Calculated properties

Calculations on a substrate-free ZrO2 film with a thickness of 6 cation layers, cut parallel to the (001) plane of the polar Pca21 crystal (polar axis c, with 1 × (O replaced by NH) on each face per 27 Å² cell, faces named by its polarization as cut) with LDA on r²SCAN+rVV10 geometries (remark: not checked against measurements; the film left that phase as it relaxed, and what it became depends on the search; rough, as the bare film leaves this phase) yield a substitution energy relative to the clean slab, per O replaced by NH, with NH3 as reactant and H2O as by-product (negative if exothermic) of 0.686 eV. With LDA on r²SCAN+rVV10 geometries, we obtain for a vacuum-separated HfO2 (100) slab containing 8 cation planes and constructed from the tetragonal structure (space group P42/nmc) (indexed on a 3.6 × 3.6 × 5.2 Å cell, with 2 H2O taken up on each face per 37 Å² cell) (remark: the same calculation in r2SCAN+rVV10 missed its lab check; rough, as the bare film leaves this phase) a ΔE per adsorbed H2O with respect to the clean film (negative when adsorption is favored) of -1.696 eV.